DFT results

r²SCAN+SOC gives HgGa4P4Se (space group R3m) (remark: doubtful: it includes the strain energy of another functional's geometry) a ΔEf of -0.5 eV/atom. RPA@r²SCAN gives Li3NaN12 (space group #12) a LiN3–NaN3 mixing energy (C2/m endmembers as reference) of 15.10 meV/atom. HSE12s+SOC gives Al5AsSb4 (space group #44) a me* of 0.38 mₑ. r2SCAN predicts that a neutral Ga vacancy (site 2 of 3) in Co6Ga5Al (space group Cmmm) (36-atom cell, from the pure elements) has a defect formation enthalpy ΔHf of 1.7 eV. r2SCAN predicts that Sn2Sr5 (space group #15) has a cell volume per atom of 42 A^3/atom. PBEsol gives a (001) slab of AuNbTi (space group #129) (9.2 Å film) a surface energy σ of 1.7 J/m^2. r2SCAN predicts that the neutral B vacancy (V_B) in cubic perovskite Rh3ScB (35-atom cell) has a density of states within about 0.4 eV of the Fermi energy of 0.623 states/eV per atom. PET-OMat-S (machine-learned potential) predicts that Rh2NiAl (space group Fm-3m) has a bulk elastic modulus of 203 GPa. r²SCAN+rVV10 gives SrLiAs (space group #62) a theoretical minimum direct band gap of 1.442 eV. HSE12s gives the (11-20) surface of MgSc4PdCu2 (space group R-3m) (11.7 Å film) (remark: doubtful: it includes the strain energy of another functional's geometry) a surface energy σ of 1.2 J/m^2. LDA gives Mo2SeTe3 (space group #10) a theoretical minimum direct band gap of 0.864 eV. PET-OMat-S (machine-learned potential) gives Ca on the Sr site (Ca_Sr) (15-fold site) in Sn3PtSr3 (space group #2) (1 in 12) a substitution energy of 0.0 eV. PBEsol gives ZrNa2TeO6 (space group #148) a cell volume per atom of 12 A^3/atom. r2SCAN gives the neutral Cr vacancy (V_Cr) in CrNaCs2F6 (space group #225) (40-atom cell, from the pure elements) (remark: doubtful: the run may have ended in a false, metastable or unconverged electronic or spin state) a defect formation enthalpy ΔHf of 12.5 eV. rev-vdW-DF2 predicts that Hf on the Ta site (Hf_Ta) in Mo5Ta4 (space group #139) (1 in 12) (remark: doubtful: it includes the strain energy of another functional's geometry) has a substitution energy of 0.4 eV. r2SCAN gives the neutral Sn vacancy (V_Sn) (next to 2 Ca, 2 Mg and 8 Sn) in Sn6MgCa (space group #123) (32-atom cell) a density of states within about 0.4 eV of the Fermi energy of 0.441 states/eV per atom. HSE06 gives the neutral Mg vacancy (V_Mg) (site 2 of 3) in Zn2CdMg3Se6 (space group #8) (36-atom cell) a theoretical max. energy gap near EF of 1.837 eV, a theoretical energy of the lowest unoccupied state relative to the highest occupied state of 0.000 eV and a largest local spin magnetic moment μ_spin of 0.300 μB. LDA predicts that the neutral Hf vacancy (V_Hf) in NbHf2C3 (space group #164) (24-atom cell, from the pure elements) (remark: doubtful: it includes the strain energy of another functional's geometry) has a defect formation enthalpy ΔHf of 8.7 eV. MS0 gives Ag on the Zn site (Ag_Zn) (site 2 of 3) in ZnMgO2 (space group #25) (1 in 8) a total magnetic moment per cell of 1 μB and a largest local spin magnetic moment μ_spin of 0.322 μB. r²SCAN+SOC gives Cu substituting for Ru (site 2 of 3) in La2Ru3CoGa4 (space group C222) (1 in 9) (remark: doubtful: the average over energy may be far from the value at the Fermi level itself, and can even change the other way) a density of states within about 0.4 eV of the Fermi energy of 0.537 states/eV per atom. HSE06 predicts that the neutral F vacancy (V_F) (site 6 of 6) in TlHSnF6 (space group #1) (36-atom cell) has a theoretical max. energy gap near EF of 1.837 eV, a theoretical energy of the lowest unoccupied state relative to the highest occupied state of 1.536 eV, a total magnetic moment per cell of 1 μB and a largest local spin magnetic moment μ_spin of 0.197 μB. HSE06 gives GaIrSc (space group #62) a theoretical bandgap energy of 0.0 eV. PBEsol gives neutral Si on the Co site (Si_Co) in CoYSi (space group #129) (24-atom cell) (remark: doubtful) a total magnetic moment per cell of 2.208 μB. HSEsol gives the (001) surface of RuP3 (space group P-1) (10.9 Å film) a theoretical bandgap energy of 0.0 eV. LDA gives the (100) surface of NbGeAs (space group P4/nmm) (7.1 Å film) (remark: doubtful: it includes the strain energy of another functional's geometry) a surface energy σ of 1.9 J/m^2. PBEsol predicts that the (10-10) surface of Fe2PtNi (space group R-3m) (6.8 Å film) has a density of states within about 0.2 eV of the Fermi energy of 1.014 states/eV per atom, an electron spin polarization in an energy window around EF of -59.94 % and a largest local spin magnetic moment μ_spin of 2.977 μB. HSE06 gives In substituting for Al (site 1 of 3) in MgAl6HfN8 (space group C2/m) (1 in 12) (remark: doubtful: it includes the strain energy of another functional's geometry) a substitution energy of 4.7 eV. r²SCAN+rVV10 gives a (010) slab of RhFeS4 (space group #14) (11.0 Å film) (remark: doubtful: it includes the strain energy of another functional's geometry) a surface energy σ of 0.8 J/m^2. HSE06 gives a (110) slab of Ga3NiCo2 (space group #123) (7.9 Å film) a theoretical bandgap energy of 0.0 eV. LDA predicts that Fe substituting for Rh (next to 6 Rh and 6 Ru) in Ru4Rh3Ni (space group P-6m2) (16.7% Fe) has a density of states within about 0.4 eV of the Fermi energy of 1.215 states/eV per atom. Hartree-Fock gives Ag on the Zn site (Ag_Zn) in ZnMg5O6 (space group #123) (1 in 4) (remark: doubtful) a total magnetic moment per cell of 0.000 μB and a largest local spin magnetic moment μ_spin of 0.000 μB. r2SCAN gives indium orthovanadate-V a theoretical max. energy gap near EF of 1.987 eV and a theoretical energy of the lowest unoccupied state relative to the highest occupied state of 1.987 eV.